compound & space group & functional & remark & result \\
\hline
CrAg3Te4 & P-43m & PBEsol & without LO-TO splitting & highest zone-center phonon 240 cm⁻¹ \\
Be4TeO7 & F-43m & r2SCAN & - & lowest optical phonon at the zone centre (negative if imaginary) 178.2 cm⁻¹; mean lattice thermal conductivity at 300 K 65.99 W/(m K); mean lattice thermal conductivity at 300 K with a single isotope of each element 69.63 W/(m K) \\
indium antimonate & I-4 & HSE06+BSE & - & binding energy of the lowest direct exciton 1.439 eV; energy of the lowest bright exciton 3.030 eV; refractive index at 589 nm with excitons 1.880 \\
LaPt2Zn2 & P4/mmm & PBEsol & without LO-TO splitting & highest zone-center phonon 237 cm⁻¹ \\